Q: What does HISS give for nitrogen incorporated in place of oxygen in the amorphous InGaZnO4 network (O site with Zn–O = 1.96 Å and In–O = 2.03, 2.08 Å before defect formation) (remark: a learned potential made the glass; not checked against measurements, and a related check on crystals missed; a single hole may be bound too weakly; one site in one model)?
A: The effective correlation energy U is 1.66 eV.

Task: estimate the HISS result for a normal near-interface C-C bond in model 4 of the polar-face SiO2/4H-SiC stack (1.1 Å into the 4H-SiC from interface 1, the Si face, (0001), of 4H-SiC against SiO2, at a site bonded to 1 C + 3 Si) (remark: one site in one model; the same calculation in HSE06 missed its lab check).
Answer: effective correlation energy U (charge -1) -0.48 eV